Relaxed structures from a DFT study of these cases, among others:
- the reaction HCl(g) → HCl(surface, split or whole) on amorphous Si2N2O with 1.7 NH2, 3.4 OH and 3.4 NH per nm², after adsorbing 0.8 HCl per nm²
- the removal of one surface atom as NH3(g) on amorphous Si2N2O with 1.7 NH2, 3.4 OH and 3.4 NH per nm², after adsorbing 0.8 HCl per nm²
- the removal of one surface atom as H2O(g) on amorphous Si2N2O with 1.7 NH2, 3.4 OH and 3.4 NH per nm², after adsorbing 0.8 HCl per nm²
- the reaction HCl(g) → HCl(surface, split or whole) on amorphous Si2N2O with 1.7 NH2, 3.4 OH and 3.4 NH per nm², after adsorbing 1.7 HCl per nm²
- the removal of one surface atom as NH3(g) on amorphous Si2N2O with 1.7 NH2, 3.4 OH and 3.4 NH per nm², after adsorbing 1.7 HCl per nm²
- the removal of one surface atom as H2O(g) on amorphous Si2N2O with 1.7 NH2, 3.4 OH and 3.4 NH per nm², after adsorbing 1.7 HCl per nm²
- the reaction HCl(g) → HCl(surface, split or whole) on amorphous Si2N2O with 1.7 NH2, 3.4 OH and 3.4 NH per nm², after adsorbing 3.4 HCl per nm²
- the removal of one surface atom as SiCl4(g) on amorphous Si2N2O with 1.7 NH2, 3.4 OH and 3.4 NH per nm², after adsorbing 3.4 HCl per nm²

They can include metastable forms and reference structures, such as a clean host or a free molecule. Learned potentials proposed many of the starting structures, and made any amorphous part.

The starting surface (H24N38O18Si35), relaxed in r2SCAN+rVV10 with the first 43 atoms held:
115
Lattice="10.922 0 0 0.0679 10.7905 0 0 0 31" pbc="T T F"
H 0.708 9.594 2
H 10.115 7.177 2.79
N 0.896 10.101 2.853
H 7.609 5.787 2.981
H 4.85 7.588 3.139
H 3.106 3.447 3.18
H 0.412 4.178 3.151
H 6.426 8.573 3.28
H 3.903 5.499 3.486
H 7.761 3.693 3.649
O 9.733 1.228 3.785
H 4.053 0.94 3.923
N 7.094 8.241 3.956
Si 10.594 10.637 3.956
N 2.712 3.195 4.079
Si 4.576 6.609 4.206
Si 7.427 6.565 4.23
Si 10.137 7.73 4.165
N 9.49 9.339 4.226
N 7.232 0.273 4.261
Si 1.631 9.395 4.302
H 3.095 9.39 4.338
N 7.762 3.069 4.436
Si 1.142 3.917 4.402
H 6.286 0.528 4.525
Si 8.35 1.501 4.583
N 0.922 7.84 4.628
Si 3.59 1.934 4.909
Si 7.85 9.495 4.861
N 6.018 6.035 5.082
N 8.939 6.819 5.06
N 0.775 10.541 5.269
N 3.588 7.161 5.469
O 0.424 2.97 5.571
N 1.164 5.246 5.554
Si 1.85 6.815 5.665
O 4.874 2.335 5.835
O 2.588 1.441 6.069
Si 8.107 3.356 6.133
N 8.503 1.684 6.304
N 9.365 4.446 6.44
Si 9.002 6.091 6.548
Si 0.161 4.258 6.594
Si 1.458 0.441 6.608
N 7.652 9.656 6.614
Si 6.162 5.466 6.729
N 6.686 3.828 6.955
Si 3.834 7.178 7.189
Si 7.765 0.536 7.253
Si 5.567 2.564 7.289
O 10.338 6.606 7.29
N 2.103 7.256 7.348
O 2.45 10.036 7.271
N 7.522 6.31 7.388
O 4.796 5.892 7.499
N 0.43 1.042 7.884
N 6.264 1.105 7.963
O 4.39 8.376 8.142
Si 1.806 8.781 8.067
N 0.134 9.108 8.069
O 4.6 3.359 8.303
N 0.42 4.018 8.322
Si 7.957 9.213 8.329
Si 10.423 7.64 8.549
N 8.797 10.731 8.535
Si 10.465 10.613 8.677
Si 0.831 2.416 8.868
Si 7.998 6.416 9.031
N 8.825 7.915 8.973
N 2.45 2.229 9.329
N 6.637 9.342 9.434
Si 5.926 0.189 9.456
Si 3.678 3.374 9.603
Si 10.744 5.072 9.706
N 0.364 6.741 9.699
N 2.307 8.682 9.719
Si 3.985 8.98 9.66
N 8.98 5.154 9.753
N 4.312 10.689 9.761
O 3.173 4.822 10.102
O 10.902 2.145 10.265
N 6.87 6.455 10.291
O 10.726 10.466 10.302
Si 3.243 1.13 10.42
O 6.612 1.039 10.682
Si 6.445 8.103 10.717
Si 1.372 7.673 10.774
N 4.359 2.428 10.891
O 6.729 3.764 10.925
N 4.772 8.21 10.949
Si 7.713 5.06 10.985
Si 0.33 0.872 11.229
N 0.603 4.574 11.153
Si 6.007 2.374 11.393
H 4.243 7.464 11.396
N 2.014 0.676 11.522
H 0.327 3.685 11.542
Si 2.243 5.013 11.463
H 10.776 9.089 11.515
N 2.347 6.679 11.782
O 0.49 8.47 11.898
O 7.339 8.525 12.021
H 2.282 10.747 12.208
H 3.334 3.373 12.43
H 7.739 7.784 12.489
H 9.542 0.863 12.65
N 8.297 5.271 12.567
O 10.499 0.956 12.658
O 2.817 4.146 12.711
H 9.264 5.553 12.669
H 2.203 6.918 12.757
N 6.3 2.185 13.063
H 8.057 4.581 13.264
H 6.258 1.248 13.437
H 5.903 2.838 13.722

The surface at one coverage (ClH25N38O18Si35), relaxed in r2SCAN+rVV10 with the first 43 atoms held:
117
Lattice="10.922 0 0 0.0679 10.7905 0 0 0 31" pbc="T T F"
H 0.708 9.594 2
H 10.115 7.177 2.79
N 0.896 10.101 2.853
H 7.609 5.787 2.981
H 4.85 7.588 3.139
H 3.106 3.447 3.18
H 0.412 4.178 3.151
H 6.426 8.573 3.28
H 3.903 5.499 3.486
H 7.761 3.693 3.649
O 9.733 1.228 3.785
H 4.053 0.94 3.923
N 7.094 8.241 3.956
Si 10.594 10.637 3.956
N 2.712 3.195 4.079
Si 4.576 6.609 4.206
Si 7.427 6.565 4.23
Si 10.137 7.73 4.165
N 9.49 9.339 4.226
N 7.232 0.273 4.261
Si 1.631 9.395 4.302
H 3.095 9.39 4.338
N 7.762 3.069 4.436
Si 1.142 3.917 4.402
H 6.286 0.528 4.525
Si 8.35 1.501 4.583
N 0.922 7.84 4.628
Si 3.59 1.934 4.909
Si 7.85 9.495 4.861
N 6.018 6.035 5.082
N 8.939 6.819 5.06
N 0.775 10.541 5.269
N 3.588 7.161 5.469
O 0.424 2.97 5.571
N 1.164 5.246 5.554
Si 1.85 6.815 5.665
O 4.874 2.335 5.835
O 2.588 1.441 6.069
Si 8.107 3.356 6.133
N 8.503 1.684 6.304
N 9.365 4.446 6.44
Si 9.002 6.091 6.548
Si 0.161 4.258 6.594
Si 1.459 0.442 6.594
N 7.691 9.654 6.627
Si 6.158 5.459 6.734
N 6.668 3.812 6.987
Si 3.835 7.149 7.186
Si 7.798 0.532 7.273
Si 5.534 2.547 7.307
O 10.329 6.674 7.266
N 2.101 7.242 7.347
O 2.432 10.02 7.258
N 7.512 6.292 7.414
O 4.766 5.834 7.489
N 0.409 1.059 7.809
N 6.286 1.106 7.944
O 4.44 8.334 8.124
Si 1.8 8.764 8.056
N 0.133 9.11 8.158
N 0.564 4.057 8.261
Si 7.972 9.203 8.346
O 4.46 3.174 8.351
Si 10.387 7.639 8.583
N 8.83 10.715 8.572
Si 10.507 10.653 8.68
Si 0.697 2.412 8.845
N 8.787 7.878 9.036
Si 7.973 6.35 9.09
H 8.759 4.179 9.281
Si 5.896 0.23 9.421
N 6.63 9.393 9.418
N 9.111 5.111 9.492
N 2.221 2.148 9.573
Si 10.848 5.066 9.629
Si 4.022 8.994 9.613
Si 3.547 3.251 9.677
N 0.356 6.757 9.733
N 2.36 8.649 9.677
N 4.282 10.711 9.663
O 10.268 2.482 9.818
O 3.17 4.742 10.169
O 10.878 0.021 10.257
N 6.78 6.509 10.291
H 10.076 1.744 10.407
Si 3.162 1.004 10.513
O 6.551 1.103 10.651
Si 1.415 7.684 10.748
Si 6.454 8.206 10.714
O 6.462 3.832 10.926
N 4.226 2.329 10.985
N 4.785 8.323 10.978
N 0.596 4.517 11.107
Si 5.885 2.368 11.429
H 0.341 3.591 11.417
H 4.294 7.565 11.44
Si 2.206 4.968 11.506
Si 6.83 5.306 11.53
N 2.212 0.251 11.726
O 0.645 8.742 11.736
Si 0.704 10.37 11.654
N 2.282 6.647 11.788
H 9.15 5.27 11.986
O 7.403 8.566 11.994
H 7.917 7.817 12.331
N 8.267 5.471 12.44
H 2.808 10.774 12.55
H 3.263 3.363 12.552
O 2.674 4.097 12.789
H 2.3 6.936 12.757
O 10.708 0.181 12.902
Cl 5.406 5.708 12.978
N 6.251 2.176 13.072
H 9.927 10.556 13.071
H 8.264 5.097 13.379
H 6.392 1.254 13.45
H 5.943 2.832 13.771

The surface at one coverage (Cl2H26N38O18Si35), relaxed in r2SCAN+rVV10 with the first 43 atoms held:
119
Lattice="10.922 0 0 0.0679 10.7905 0 0 0 31" pbc="T T F"
H 0.708 9.594 2
H 10.115 7.177 2.79
N 0.896 10.101 2.853
H 7.609 5.787 2.981
H 4.85 7.588 3.139
H 3.106 3.447 3.18
H 0.412 4.178 3.151
H 6.426 8.573 3.28
H 3.903 5.499 3.486
H 7.761 3.693 3.649
O 9.733 1.228 3.785
H 4.053 0.94 3.923
N 7.094 8.241 3.956
Si 10.594 10.637 3.956
N 2.712 3.195 4.079
Si 4.576 6.609 4.206
Si 7.427 6.565 4.23
Si 10.137 7.73 4.165
N 9.49 9.339 4.226
N 7.232 0.273 4.261
Si 1.631 9.395 4.302
H 3.095 9.39 4.338
N 7.762 3.069 4.436
Si 1.142 3.917 4.402
H 6.286 0.528 4.525
Si 8.35 1.501 4.583
N 0.922 7.84 4.628
Si 3.59 1.934 4.909
Si 7.85 9.495 4.861
N 6.018 6.035 5.082
N 8.939 6.819 5.06
N 0.775 10.541 5.269
N 3.588 7.161 5.469
O 0.424 2.97 5.571
N 1.164 5.246 5.554
Si 1.85 6.815 5.665
O 4.874 2.335 5.835
O 2.588 1.441 6.069
Si 8.107 3.356 6.133
N 8.503 1.684 6.304
N 9.365 4.446 6.44
Si 9.002 6.091 6.548
Si 0.161 4.258 6.594
Si 1.456 0.447 6.595
N 7.688 9.652 6.623
Si 6.161 5.456 6.735
N 6.669 3.812 6.984
Si 3.832 7.135 7.182
Si 7.791 0.535 7.269
Si 5.53 2.549 7.308
O 10.324 6.683 7.265
N 2.103 7.244 7.346
O 2.434 10.015 7.25
N 7.512 6.291 7.423
O 4.765 5.827 7.488
N 0.414 1.063 7.816
N 6.276 1.1 7.932
Si 1.775 8.766 8.04
O 4.469 8.306 8.134
N 0.118 9.117 8.149
O 4.462 3.178 8.349
N 0.568 4.061 8.261
Si 7.976 9.207 8.334
Si 10.383 7.642 8.587
N 8.824 10.719 8.566
Si 10.502 10.665 8.689
Si 0.714 2.417 8.857
N 8.783 7.886 9.042
Si 7.981 6.351 9.102
H 8.763 4.182 9.292
Si 5.913 0.261 9.437
N 6.627 9.399 9.408
N 9.118 5.115 9.5
Si 3.993 9.041 9.539
N 2.237 2.149 9.578
Si 10.858 5.067 9.64
Si 3.568 3.244 9.695
N 0.363 6.763 9.725
N 2.358 8.658 9.654
N 4.299 10.713 9.698
O 10.283 2.492 9.828
O 3.207 4.743 10.182
O 10.862 0.022 10.261
N 6.796 6.551 10.316
H 10.101 1.766 10.435
Si 3.162 1.017 10.562
O 6.574 1.158 10.627
Si 1.412 7.695 10.742
Si 6.518 8.227 10.703
O 6.456 3.874 10.885
N 4.245 2.32 10.988
N 4.747 8.294 10.975
N 0.631 4.53 11.109
H 4.311 7.399 11.233
Si 5.896 2.41 11.449
H 0.373 3.616 11.451
Si 2.24 4.983 11.515
Si 6.817 5.313 11.571
N 2.193 0.25 11.732
O 0.639 8.747 11.718
Si 0.691 10.379 11.668
N 2.326 6.675 11.753
H 4.607 8.94 11.822
H 9.1 4.983 12.086
O 7.27 8.629 12.069
N 8.209 5.165 12.527
H 2.821 10.775 12.548
H 2.374 6.973 12.72
H 6.731 9.207 12.659
H 3.401 3.545 12.784
O 2.662 4.162 12.836
O 10.678 0.174 12.905
Cl 5.385 5.852 12.944
N 6.178 2.392 13.102
H 9.934 10.502 13.129
H 8.317 5.826 13.283
Cl 4.909 10.143 13.338
H 6.903 2.961 13.511
H 5.956 1.564 13.639

The surface at one coverage (Cl2H26N38O18Si35), relaxed in r2SCAN+rVV10 with the first 43 atoms held:
119
Lattice="10.922 0 0 0.0679 10.7905 0 0 0 31" pbc="T T F"
H 0.708 9.594 2
H 10.115 7.177 2.79
N 0.896 10.101 2.853
H 7.609 5.787 2.981
H 4.85 7.588 3.139
H 3.106 3.447 3.18
H 0.412 4.178 3.151
H 6.426 8.573 3.28
H 3.903 5.499 3.486
H 7.761 3.693 3.649
O 9.733 1.228 3.785
H 4.053 0.94 3.923
N 7.094 8.241 3.956
Si 10.594 10.637 3.956
N 2.712 3.195 4.079
Si 4.576 6.609 4.206
Si 7.427 6.565 4.23
Si 10.137 7.73 4.165
N 9.49 9.339 4.226
N 7.232 0.273 4.261
Si 1.631 9.395 4.302
H 3.095 9.39 4.338
N 7.762 3.069 4.436
Si 1.142 3.917 4.402
H 6.286 0.528 4.525
Si 8.35 1.501 4.583
N 0.922 7.84 4.628
Si 3.59 1.934 4.909
Si 7.85 9.495 4.861
N 6.018 6.035 5.082
N 8.939 6.819 5.06
N 0.775 10.541 5.269
N 3.588 7.161 5.469
O 0.424 2.97 5.571
N 1.164 5.246 5.554
Si 1.85 6.815 5.665
O 4.874 2.335 5.835
O 2.588 1.441 6.069
Si 8.107 3.356 6.133
N 8.503 1.684 6.304
N 9.365 4.446 6.44
Si 9.002 6.091 6.548
Si 0.161 4.258 6.594
Si 1.452 0.446 6.599
N 7.7 9.652 6.629
Si 6.152 5.455 6.732
N 6.666 3.811 6.989
Si 3.833 7.151 7.185
Si 7.808 0.532 7.279
Si 5.534 2.541 7.308
O 10.319 6.681 7.273
N 2.099 7.249 7.344
O 2.427 10.02 7.257
N 7.51 6.286 7.416
O 4.762 5.83 7.489
N 0.406 1.057 7.821
N 6.288 1.101 7.936
O 4.458 8.333 8.113
Si 1.791 8.769 8.057
N 0.584 4.058 8.25
N 0.128 9.121 8.191
Si 7.983 9.204 8.344
O 4.468 3.151 8.372
Si 10.392 7.641 8.596
N 8.828 10.713 8.582
Si 10.506 10.673 8.735
Si 0.685 2.411 8.857
N 8.785 7.873 9.048
Si 7.983 6.347 9.081
Si 5.892 0.237 9.414
H 8.766 4.172 9.355
N 6.631 9.396 9.412
N 9.118 5.115 9.526
N 2.208 2.132 9.582
Si 10.871 5.045 9.62
Si 4.026 8.996 9.597
O 10.214 2.501 9.749
Si 3.535 3.225 9.687
N 0.372 6.739 9.72
N 2.376 8.634 9.665
N 4.279 10.713 9.656
O 3.182 4.725 10.173
O 10.877 0.033 10.306
N 6.773 6.507 10.285
Si 3.136 0.977 10.527
O 6.551 1.109 10.642
H 10.04 2.064 10.595
Si 1.439 7.663 10.733
Si 6.446 8.216 10.695
O 6.461 3.794 10.944
N 4.195 2.307 11.012
N 4.786 8.32 10.966
N 0.623 4.496 11.091
H 4.27 7.588 11.445
Si 5.839 2.316 11.468
Si 2.217 4.956 11.511
Si 6.699 5.292 11.47
H 0.205 3.726 11.605
H 9.043 5.481 11.646
N 2.2 0.215 11.735
O 0.657 8.692 11.715
Si 0.677 10.324 11.702
N 2.324 6.637 11.779
O 7.444 8.437 11.969
H 7.671 9.334 12.233
N 8.308 5.322 12.346
H 2.719 0.009 12.583
H 3.159 3.3 12.575
H 2.264 6.926 12.748
Cl 9.357 2.571 12.832
O 2.71 4.126 12.813
H 8.577 4.389 12.771
Cl 5.447 5.761 13.002
H 8.346 6.074 13.033
O 10.744 10.676 13.016
H 10.329 0.794 13.119
N 6.036 2.068 13.127
H 6.985 1.981 13.474
H 5.452 2.563 13.783

The surface at one coverage (Cl4H28N38O18Si35), relaxed in r2SCAN+rVV10 with the first 43 atoms held:
123
Lattice="10.922 0 0 0.0679 10.7905 0 0 0 31" pbc="T T F"
H 0.708 9.594 2
H 10.115 7.177 2.79
N 0.896 10.101 2.853
H 7.609 5.787 2.981
H 4.85 7.588 3.139
H 3.106 3.447 3.18
H 0.412 4.178 3.151
H 6.426 8.573 3.28
H 3.903 5.499 3.486
H 7.761 3.693 3.649
O 9.733 1.228 3.785
H 4.053 0.94 3.923
N 7.094 8.241 3.956
Si 10.594 10.637 3.956
N 2.712 3.195 4.079
Si 4.576 6.609 4.206
Si 7.427 6.565 4.23
Si 10.137 7.73 4.165
N 9.49 9.339 4.226
N 7.232 0.273 4.261
Si 1.631 9.395 4.302
H 3.095 9.39 4.338
N 7.762 3.069 4.436
Si 1.142 3.917 4.402
H 6.286 0.528 4.525
Si 8.35 1.501 4.583
N 0.922 7.84 4.628
Si 3.59 1.934 4.909
Si 7.85 9.495 4.861
N 6.018 6.035 5.082
N 8.939 6.819 5.06
N 0.775 10.541 5.269
N 3.588 7.161 5.469
O 0.424 2.97 5.571
N 1.164 5.246 5.554
Si 1.85 6.815 5.665
O 4.874 2.335 5.835
O 2.588 1.441 6.069
Si 8.107 3.356 6.133
N 8.503 1.684 6.304
N 9.365 4.446 6.44
Si 9.002 6.091 6.548
Si 0.161 4.258 6.594
Si 1.458 0.437 6.608
N 7.66 9.639 6.608
Si 6.166 5.472 6.733
N 6.695 3.828 6.959
Si 7.771 0.518 7.238
O 10.343 6.667 7.236
Si 3.828 7.161 7.202
Si 5.575 2.564 7.28
O 2.444 10.026 7.275
N 7.516 6.296 7.429
N 2.103 7.264 7.35
O 4.779 5.86 7.486
N 0.42 1.038 7.875
N 6.269 1.1 7.927
Si 1.784 8.783 8.081
N 0.114 9.119 8.094
O 4.409 8.299 8.223
O 4.657 3.346 8.347
N 0.489 4.022 8.284
Si 7.966 9.191 8.323
Si 10.393 7.643 8.541
N 8.791 10.72 8.526
Si 10.455 10.627 8.692
Si 0.838 2.417 8.84
N 8.799 7.881 9.017
H 8.775 4.198 9.14
Si 7.989 6.356 9.11
N 2.461 2.224 9.245
Si 5.91 0.201 9.403
N 6.636 9.37 9.398
N 9.117 5.096 9.473
Si 3.658 3.372 9.589
Si 10.85 5.096 9.638
N 0.366 6.767 9.674
N 2.292 8.715 9.733
Si 3.966 8.999 9.679
N 4.298 10.709 9.695
O 3.222 4.814 10.131
O 10.885 2.184 10.224
N 6.812 6.518 10.338
O 10.674 10.516 10.327
Si 3.206 1.119 10.359
O 6.584 1.097 10.629
Si 6.449 8.226 10.743
Si 1.373 7.666 10.772
N 4.284 2.411 10.898
N 4.769 8.318 11.03
O 6.623 3.803 11.061
N 0.658 4.601 11.094
Si 0.313 0.934 11.226
Si 5.899 2.372 11.34
N 1.987 0.706 11.447
H 10.71 9.088 11.399
Si 2.261 5.033 11.487
H 0.25 3.856 11.634
Si 6.861 5.341 11.594
N 2.357 6.699 11.763
H 3.324 7.03 11.77
O 0.405 8.474 11.835
H 4.531 8.793 11.908
O 7.39 8.48 12.014
H 2.338 0.245 12.289
H 3.161 3.29 12.474
H 7.514 9.311 12.518
O 10.619 1.049 12.704
O 2.743 4.121 12.74
Cl 8.584 5.298 12.685
H 9.68 0.794 12.945
Cl 5.411 5.708 12.983
N 6.004 1.999 13.105
H 5.242 1.323 13.357
H 6.883 1.45 13.365
H 0.791 9.066 13.405
Cl 4.037 10.392 13.618
H 5.923 2.812 13.714
Cl 8.155 0.03 13.823
H 0.527 10.604 13.961
N 1.008 9.72 14.193
H 2.038 9.887 14.216
H 0.667 9.353 15.075

The surface at one coverage (Cl4H28N38O18Si35), relaxed in r2SCAN+rVV10 with the first 43 atoms held:
123
Lattice="10.922 0 0 0.0679 10.7905 0 0 0 31" pbc="T T F"
H 0.708 9.594 2
H 10.115 7.177 2.79
N 0.896 10.101 2.853
H 7.609 5.787 2.981
H 4.85 7.588 3.139
H 3.106 3.447 3.18
H 0.412 4.178 3.151
H 6.426 8.573 3.28
H 3.903 5.499 3.486
H 7.761 3.693 3.649
O 9.733 1.228 3.785
H 4.053 0.94 3.923
N 7.094 8.241 3.956
Si 10.594 10.637 3.956
N 2.712 3.195 4.079
Si 4.576 6.609 4.206
Si 7.427 6.565 4.23
Si 10.137 7.73 4.165
N 9.49 9.339 4.226
N 7.232 0.273 4.261
Si 1.631 9.395 4.302
H 3.095 9.39 4.338
N 7.762 3.069 4.436
Si 1.142 3.917 4.402
H 6.286 0.528 4.525
Si 8.35 1.501 4.583
N 0.922 7.84 4.628
Si 3.59 1.934 4.909
Si 7.85 9.495 4.861
N 6.018 6.035 5.082
N 8.939 6.819 5.06
N 0.775 10.541 5.269
N 3.588 7.161 5.469
O 0.424 2.97 5.571
N 1.164 5.246 5.554
Si 1.85 6.815 5.665
O 4.874 2.335 5.835
O 2.588 1.441 6.069
Si 8.107 3.356 6.133
N 8.503 1.684 6.304
N 9.365 4.446 6.44
Si 9.002 6.091 6.548
Si 0.161 4.258 6.594
Si 1.451 0.451 6.597
N 7.688 9.658 6.629
Si 6.161 5.457 6.735
N 6.67 3.813 6.986
Si 3.832 7.134 7.179
Si 7.798 0.54 7.282
Si 5.525 2.557 7.31
O 10.322 6.696 7.257
N 2.103 7.249 7.343
O 2.433 10.02 7.253
N 7.51 6.294 7.426
O 4.764 5.826 7.487
N 0.406 1.065 7.814
N 6.288 1.119 7.962
Si 1.773 8.77 8.038
O 4.485 8.299 8.128
N 0.117 9.124 8.16
O 4.444 3.203 8.327
N 0.572 4.065 8.255
Si 7.984 9.204 8.336
Si 10.388 7.642 8.587
N 8.823 10.718 8.579
Si 10.505 10.674 8.707
Si 0.698 2.424 8.857
N 8.786 7.882 9.049
Si 7.998 6.343 9.099
H 8.778 4.173 9.284
N 6.638 9.391 9.419
Si 5.926 0.254 9.451
N 2.229 2.137 9.55
N 9.128 5.11 9.478
Si 4 9.032 9.528
Si 10.864 5.059 9.646
N 2.369 8.651 9.645
Si 3.543 3.251 9.672
N 0.373 6.757 9.711
N 4.314 10.699 9.687
O 10.245 2.484 9.792
O 3.206 4.742 10.195
O 10.877 0.028 10.277
N 6.82 6.539 10.339
Si 3.16 1.01 10.52
H 10.135 1.836 10.495
O 6.585 1.117 10.688
Si 1.423 7.681 10.732
Si 6.525 8.227 10.714
N 4.251 2.303 10.916
O 6.474 3.846 10.96
N 4.749 8.28 10.974
N 0.668 4.487 11.07
H 4.288 7.391 11.221
Si 5.855 2.381 11.433
Si 2.236 4.976 11.532
Si 6.8 5.316 11.573
N 2.236 0.217 11.703
H 0.182 3.869 11.714
N 2.362 6.679 11.74
O 0.65 8.73 11.707
Si 0.721 10.356 11.669
H 4.592 8.909 11.814
O 7.254 8.624 12.089
H 2.866 10.758 12.522
Cl 8.507 5.194 12.671
H 2.338 6.967 12.712
H 6.688 9.144 12.708
O 10.715 0.084 12.937
O 2.712 4.212 12.867
Cl 5.368 5.8 12.95
N 6.111 2.227 13.127
H 0.08 0.974 13.281
H 2.024 3.674 13.311
H 5.576 1.422 13.474
Cl 4.929 10.05 13.468
H 8.923 0.459 13.578
H 7.625 1.606 13.71
H 5.819 3.047 13.651
Cl 0.142 2.859 13.935
N 8.487 1.18 14.166
H 9.231 1.906 14.285
H 8.237 0.777 15.063

The surface at one coverage (Cl4H28N38O18Si35), relaxed in r2SCAN+rVV10 with the first 43 atoms held:
123
Lattice="10.922 0 0 0.0679 10.7905 0 0 0 31" pbc="T T F"
H 0.708 9.594 2
H 10.115 7.177 2.79
N 0.896 10.101 2.853
H 7.609 5.787 2.981
H 4.85 7.588 3.139
H 3.106 3.447 3.18
H 0.412 4.178 3.151
H 6.426 8.573 3.28
H 3.903 5.499 3.486
H 7.761 3.693 3.649
O 9.733 1.228 3.785
H 4.053 0.94 3.923
N 7.094 8.241 3.956
Si 10.594 10.637 3.956
N 2.712 3.195 4.079
Si 4.576 6.609 4.206
Si 7.427 6.565 4.23
Si 10.137 7.73 4.165
N 9.49 9.339 4.226
N 7.232 0.273 4.261
Si 1.631 9.395 4.302
H 3.095 9.39 4.338
N 7.762 3.069 4.436
Si 1.142 3.917 4.402
H 6.286 0.528 4.525
Si 8.35 1.501 4.583
N 0.922 7.84 4.628
Si 3.59 1.934 4.909
Si 7.85 9.495 4.861
N 6.018 6.035 5.082
N 8.939 6.819 5.06
N 0.775 10.541 5.269
N 3.588 7.161 5.469
O 0.424 2.97 5.571
N 1.164 5.246 5.554
Si 1.85 6.815 5.665
O 4.874 2.335 5.835
O 2.588 1.441 6.069
Si 8.107 3.356 6.133
N 8.503 1.684 6.304
N 9.365 4.446 6.44
Si 9.002 6.091 6.548
Si 0.161 4.258 6.594
Si 1.456 0.443 6.597
N 7.687 9.655 6.625
Si 6.158 5.46 6.733
N 6.669 3.813 6.987
Si 3.833 7.145 7.186
Si 7.801 0.532 7.274
Si 5.53 2.555 7.308
O 10.329 6.679 7.259
N 2.102 7.244 7.348
O 2.433 10.019 7.259
N 7.51 6.292 7.415
O 4.765 5.83 7.488
N 0.405 1.056 7.812
N 6.287 1.113 7.951
O 4.446 8.318 8.137
Si 1.792 8.766 8.056
N 0.127 9.11 8.152
N 0.565 4.058 8.258
Si 7.982 9.199 8.337
O 4.473 3.194 8.363
Si 10.393 7.634 8.583
N 8.825 10.713 8.571
Si 10.505 10.653 8.693
Si 0.695 2.415 8.845
N 8.789 7.875 9.034
Si 7.996 6.341 9.085
H 8.782 4.17 9.235
Si 5.893 0.215 9.407
N 6.634 9.386 9.41
N 2.234 2.143 9.534
N 9.125 5.1 9.467
Si 10.858 5.058 9.644
Si 4.009 8.989 9.61
Si 3.532 3.257 9.678
N 0.361 6.753 9.73
N 2.353 8.654 9.679
N 4.286 10.697 9.659
O 10.268 2.468 9.818
O 3.197 4.738 10.225
N 6.794 6.5 10.29
O 10.926 10.789 10.266
H 10.128 1.745 10.44
Si 3.146 0.989 10.499
O 6.548 1.081 10.669
Si 6.465 8.2 10.701
Si 1.401 7.691 10.759
O 6.493 3.817 10.883
N 4.219 2.31 10.965
N 4.78 8.308 10.985
N 0.647 4.478 11.084
Si 5.852 2.381 11.329
H 4.29 7.492 11.355
Si 6.802 5.3 11.501
H 0.235 3.691 11.558
Si 2.214 4.97 11.556
N 2.226 0.24 11.715
O 0.634 8.748 11.738
Si 0.704 10.381 11.678
N 2.293 6.665 11.794
O 7.39 8.408 11.995
H 7.616 9.246 12.454
H 2.479 0.605 12.644
Cl 8.487 5.112 12.643
H 2.178 6.924 12.768
H 4.769 9.211 12.787
O 10.793 0.274 12.914
O 2.65 4.288 12.944
Cl 5.366 5.699 12.911
N 6.171 2.265 13.099
H 2.805 3.352 13.141
H 9.98 10.788 13.217
H 6.824 1.466 13.343
H 6.568 3.111 13.504
H 5.262 2.061 13.617
N 4.939 9.53 13.76
H 5.949 9.777 13.871
Cl 7.886 10.636 13.92
H 4.375 10.391 13.984
Cl 3.535 1.469 14.37
H 4.708 8.782 14.407
